Sr3Te2O9 [P63/mmc]
functional: HSE06
computed bandgap: 4.3 eV

monoclinic ZnNi₃(P₂O₇)₂ [P2₁/c, monoclinic]
functional: r2SCAN+U
hole effective mass at 2° from the c axis: 9.8 m₀
b-axis hole effective mass: 20 m₀
hole effective mass at 2 degrees from the direction perpendicular to the bc plane: 25 m₀

YSiO2N [Cmcm]
functional: r2SCAN
yttrium 4d occupation number per atom: 1.1
yttrium 4d band centre (filled states only, valence band top at zero): -3.05 eV
silicon 3p occupation number per atom: 1.0
silicon 3p band centre (filled states only, valence band top at zero): -4.39 eV
oxygen 2p occupation number per atom: 5.0
oxygen 2p band centre (filled states only, valence band top at zero): -3.11 eV

hexagonal NaIO₃ [P6₃, hexagonal]
functional: r2SCAN + spin-orbit coupling
valence-band spin-splitting energy: 9 meV
conduction-band spin splitting: 270 meV
conduction-band spin-splitting constant α: 1.0 eV Å

monoclinic LiV(HPO₄)(PO₄) [P2₁, monoclinic]
functional: HSE06
computed minimum direct band gap: 2.73 eV

RbNa2AlF6 [P21/c]
functional: r2SCAN
average atomic basin volume of rubidium from Bader analysis: 25.4 Å³
average atomic basin volume of sodium from Bader analysis: 8.5 Å³
average atomic basin volume of aluminum from Bader analysis: 3.0 Å³
average atomic basin volume of fluorine from Bader analysis: 15.5 Å³

NdCdGa [P-62m]
functional: r2SCAN
λ_dip (reflectance): 700 nm
minimum reflectance of the dip: 53 %

monoclinic Ba₈Pt₃Au₂ [C2/m, monoclinic]
functional: r2SCAN
G: 7.7 GPa
Young's modulus of elasticity: 20.6 GPa
Poisson's ratio σ: 0.34
theoretical density: 6.19 g/cm³
hydrostatic bulk modulus: 21.9 GPa
A^U: 0.82